According to DFT-r2SCAN, hexagonal ordered Hf3Ga0.5Al0.5 (space group P-6m2, hexagonal) has a ρ_calc of 12.12 g/cm3, a mean distance to the closest neighbouring atom of 2.993 Å, a unit-cell edge length a of 6.103 Å, a c of 4.962 Å and a ⟨dNN⟩ (Hf site, 12-fold coordination) of 3.051 Å.
According to DFT-PBEsol, trigonal Mg2Zn4SeTe5 (space group P3m1, trigonal) (in the Cd2Zn4SeTe5 lattice) has a Voigt–Reuss–Hill shear modulus of 17.94 GPa, a Young's modulus (Voigt–Reuss–Hill average) of 47.45 GPa, an elastic constant C11 of 72.58 GPa, an elastic constant C12 of 30.50 GPa and an elastic constant C13 of 27.80 GPa.